First-principles data

Q: What does hybrid DFT (HSE06) give for an In atom (bonded to 6 O at 2.01 to 2.48 Å; 1.6 Å from the defect's centre; 2.5 Å into the amorphous InGaZnO4 from the interface) at a Ga vacancy with added H (charge 0; 1.3 Å into the amorphous InGaZnO4 from the interface) in a stack of atomistic model 2 of the all-amorphous SiO₂-on-InGaZnO₄ stack (remark: one small model of the interface; includes a wider rearrangement of the stack; atoms move off their sites)?
A: The ground-state IAO charge of In is 1.24 e.